{"compound": "Np6PuN12", "space_group": "R-3, No. 148", "method": "DFT-r2SCAN", "mean Bader charge (Np) [e]": 2.32, "mean Bader charge (Pu) [e]": 2.20, "mean Bader charge (N) [e]": -1.34}
{"compound": "La2RuC", "space_group": "Immm", "method": "r²SCAN+rVV10", "mean Bader charge (La) [e]": 1.09, "mean Bader charge (Ru) [e]": -0.69, "mean Bader charge (C) [e]": -1.48}
{"compound": "FeNpI6", "space_group": "P-31m", "method": "r²SCAN+U+rVV10", "mean Bader charge (Fe) [e]": 1.03, "mean Bader charge (Np) [e]": 1.88, "mean Bader charge (I) [e]": -0.48}
{"compound": "Ba3Mg4In2", "space_group": "C2/m, No. 12", "method": "DFT-r2SCAN", "mean Bader charge (Mg) [e]": 0.28}
{"compound": "LaVOSe2", "space_group": "C2/m", "method": "DFT-r2SCAN", "mean Bader charge (La) [e]": 2.00, "mean Bader charge (V) [e]": 1.51, "mean Bader charge (O) [e]": -1.33, "mean Bader charge (Se) [e]": -1.09}
{"compound": "Co4Ni15Ge", "space_group": "P4/mmm, No. 123", "method": "DFT-r2SCAN", "mean Bader charge (Co) [e]": 0.24, "mean Bader charge (Ni) [e]": -0.08, "mean Bader charge (Ge) [e]": 0.17}
{"compound": "Ba4AgAu", "space_group": "P4/mmm, No. 123", "method": "DFT-r2SCAN", "mean Bader charge (Ba) [e]": 0.97, "mean Bader charge (Ag) [e]": -1.77, "mean Bader charge (Au) [e]": -2.11}
{"compound": "K2PtCl6-type Cs2RhCl6", "method": "r²SCAN+rVV10", "mean Bader charge (Cs) [e]": 0.87, "mean Bader charge (Rh) [e]": 1.18, "mean Bader charge (Cl) [e]": -0.49}
{"compound": "CaMg6Ga", "space_group": "Amm2, No. 38", "method": "DFT-r2SCAN", "mean Bader charge (Mg) [e]": 0.23}
{"compound": "CrMnRuSi", "space_group": "I-4m2, No. 119", "method": "DFT-r2SCAN", "mean Bader charge (Cr) [e]": 0.69, "mean Bader charge (Mn) [e]": 0.49, "mean Bader charge (Ru) [e]": -0.83, "mean Bader charge (Si) [e]": -0.35}
{"compound": "Tl3UNp3S8", "space_group": "R-3m, No. 166", "method": "r²SCAN+rVV10", "mean Bader charge (Tl) [e]": 0.61, "mean Bader charge (U) [e]": 2.05, "mean Bader charge (Np) [e]": 1.88, "mean Bader charge (S) [e]": -1.19}
{"compound": "EuBrCl2", "space_group": "Pm, No. 6", "method": "r²SCAN+rVV10", "mean Bader charge (Eu) [e]": 1.93, "mean Bader charge (Br) [e]": -0.56, "mean Bader charge (Cl) [e]": -0.69}
{"compound": "Co2NiAl", "space_group": "I-4m2, No. 119", "method": "DFT-r2SCAN", "mean Bader charge (Co) [e]": -0.42, "mean Bader charge (Ni) [e]": -1.05, "mean Bader charge (Al) [e]": 1.89}
{"compound": "Li3CeU2Se6", "space_group": "C2/m, No. 12", "method": "DFT-r2SCAN", "mean Bader charge (Li) [e]": 0.91, "mean Bader charge (Ce) [e]": 1.74, "mean Bader charge (U) [e]": 1.83, "mean Bader charge (Se) [e]": -1.36}
{"compound": "Ce2SiCl2", "space_group": "R-3m", "method": "r²SCAN+rVV10", "mean Bader charge (Ce) [e]": 1.67, "mean Bader charge (Si) [e]": -1.81, "mean Bader charge (Cl) [e]": -0.77}
{"compound": "C18H14N2O2", "space_group": "P-1, No. 2", "method": "r²SCAN+rVV10", "mean Bader charge (H) [e]": 0.09}